First-principles data

r2SCAN predicts that the La-Pt-Zn compound LaPt4Zn6 (P-6m2) has a length of lattice vector a of 7.299 Å and a c lattice constant of 4.038 Å.